Simulation summary

Calculations on a freestanding 1.13 nm thick membrane with (110) surface orientation, made of MoSi2 (space group I4/mmm) (5 atomic layers) with PBEsol on rescaled r2SCAN geometries (remark: not checked against measurements) yield an energy per atom relative to the bulk crystal at 0 K of 0.358 eV per atom and an energy relative to bulk, normalised to the nominal surface area (T = 0 K) of 2.44 J/m^2.
Calculations on an O atom (in C6H20Hf2N3O3; bonded to H and 2 Hf) of the adsorbed product of the step Hf-O-H* + Hf(NMe2)4 → Hf-O-Hf(NMe2)3* + HNMe2 (earlier: HfCl4 binds at O-H and loses Cl as HCl, then H2O replaces the grafted group's Cl with OH, releasing HCl (three times)) on (101)-oriented α-cristobalite SiO2 with a single-silanol surface concentration of 4.9 × 10¹⁴ cm⁻² (coverage 0.61 per nm²) with HSE06 ΔSCF on r2SCAN+rVV10 geometries (remark: not checked against measurements; the product may have lower forms) yield a ΔE_B(O 1s) relative to O bound to 2 H in H2O(g) of -2.14 eV.